Calculated properties

[SevenNet-l3i5 (machine-learned potential)] Al2O3 in Pm, Cl substituting for O (site 8 of 9), 1 in 18: ΔE_sub = 4.5 eV
[LDA] Ga1 S1 in C2/m, No. 12, 2D slab, 3-layer: average electron effective mass = 0.26 m_0
[r²SCAN] Ni6ZnSn in P-6m2, Co substituting for Ni (site 2 of 2), 1 in 18: lattice constant a = 5.145 Å, c lattice constant = 4.136 Å, average bond length at the dopant site (12 nearest neighbors) = 2.552 Å, per-atom volume change ΔV/V_0 = 0.254 %
[SOGGA] Ga2 Hf5 Ir1 in Fmmm, No. 69, Vac_Ga×, 32-atom supercell, referenced to the pure elements (remark: doubtful: it includes the strain energy of another functional's geometry): formation enthalpy = 2.5 eV
[LDA] Ag1 Cl3 Mg1 in P-31m, No. 162: average electron effective mass = 0.41 m_0
[HISS] Co1 Ni2 Pt1 in I4/mmm, No. 139, Fe_Co, site fraction 1/8: average DOS within approximately ±0.4 eV of the Fermi level = 0.275 states/eV per atom, spin polarization ratio near the Fermi energy = -31.16 %, net spin magnetic moment per cell = 35.87 μB, maximum spin magnetic moment on a single atom = 3.567 μB
[PET-OMAD-S (machine-learned potential)] H3 Rb1 Si1 in P21/m, No. 11: ΔH_f = -0.2 eV/atom
[r²SCAN] Y2Zn2Pb in P4/mbm: average DOS within approximately ±0.4 eV of the Fermi level = 0.476 states/eV per atom
[HSE06] Ti3NSe in Cmcm, S substituting for Se, 1 in 6: ΔE_sub = -0.7 eV
[r2SCAN+rVV10] Ba2LaTaO6 in R-3, Na substituting for Ta, 1 in 4 (remark: doubtful): net spin magnetic moment per cell = 2 μB
[PBEsol] Au3Sn2Sb, (110) film, about 13 Å thick (on the ordered crystal's own axes), with In for the outermost Sn: average DOS within approximately ±0.2 eV of the Fermi level = 0.381 states/eV per atom
[HSE06] Br3 F3 In1 O3 Sn5 in P1, No. 1, closely spaced impurity pair: calculated largest energy gap near the Fermi level = 2.408 eV, calculated HOMO-LUMO gap = 2.408 eV
[HISS] Hf2 N2 Se1 in P63/mmc, No. 194, (11-20) surface plane, thickness t = 7.2 Å: calculated band-gap energy = 2.8 eV
[r²SCAN] C1 Ge7 in Pm, No. 6, Ga_Ge (site 3 of 7), site fraction 1/28: average DOS within approximately ±0.4 eV of the Fermi level = 0.111 states/eV per atom
[PET-OMat-S (machine-learned potential)] C1 In2 La6 N1 in Fm-3m, No. 225: polycrystalline transverse sound velocity = 2.499 km/s, θ_D from elastic constants = 271.0 K
[PBEsol] Co8 Ir3 Rh5 in P3m1, No. 156, Fe_Co (site 8 of 8), x_Fe = 12.5%: lattice constant a = 2.626 Å, c lattice constant = 33.21 Å, average bond length at the dopant site (12 nearest neighbors) = 2.587 Å, per-atom volume change ΔV/V_0 = 0.411 %
[PBEsol] SrAuP in P-6m2: minimum optical phonon frequency ω_min at the Γ point (imaginary modes negative) = 48.32 cm⁻¹
[HSE06] ScBi2SeS3Cl in Cm (remark: doubtful: it includes the strain energy of another functional's geometry): mixing energy relative to ScBi2S4Cl and ScBi2Se4Cl in the C2/m structure = -2.746 meV atom⁻¹
[r2SCAN+D3(BJ)] Pd3Te2Se2 in Cm: average volume per atom = 21 A^3/atom
[r²SCAN] As2 Cs1 F8 K1 in C2, No. 5: ΔH_f = -2.6 eV/atom
[HSE06] In2GaAlP4 in Amm2, neutral Ga interstitial, 32-atom cell: calculated largest energy gap near the Fermi level = 1.000 eV, calculated HOMO-LUMO gap = 0.000 eV [measured: undoped Al0.25Ga0.25In0.5P (alloy, F-43m): band gap = 2.25 eV (disordered alloy, at direct-indirect crossover composition)]
[LDA] Al7 Y3 Zn2 in R-3m, No. 166, Zn_Al× (6-fold site), 48-atom supercell, referenced to the pure elements (remark: doubtful: it includes the strain energy of another functional's geometry): formation enthalpy = 0.0 eV
[HSE06] Cu1 La2 Pd2 in C2/m, No. 12, Mn_Cu, site fraction 1/6: average DOS within approximately ±0.4 eV of the Fermi level = 0.583 states/eV per atom, spin polarization ratio near the Fermi energy = -0.26 %, net spin magnetic moment per cell = 4.611 μB, maximum spin magnetic moment on a single atom = 4.526 μB
[rev-vdW-DF2] Pd1 Sn1, (110)-cut slab, with a thickness of about 10 Å (remark: doubtful): average DOS within approximately ±0.2 eV of the Fermi level = 0.359 states/eV per atom